crystal & system & functional & remark & closest Nb···Nb contact within the cluster [Å] & shortest adsorbate–O(surface) distance [Å] & net Bader charge of the cluster [e] & Hirshfeld-partitioned net spin moment on the supported cluster [μ_B] & adhesion energy relative to the free cluster frozen in its supported geometry (positive = bound) [eV] \\
\hline
supported Nb_2 cluster on W(110) with a half-monolayer (2×1) adlayer of O in 3-fold hollows & lowest form found, including any reaction with the surface & r2SCAN+rVV10 & it reacts with the surface, and a lower structure may well be missing & 2.91 & 1.88 & 2.89 & 0.0 & 11.59 \\